Sn2OF5 [C2/m, No. 12]
functional: r2SCAN+rVV10
formation enthalpy: -2.54 eV per atom

ZrBeN2 [Pnma, No. 62]
functional: r2SCAN
decomposition energy ΔE_d (compound minus competing phases): 43 meV/atom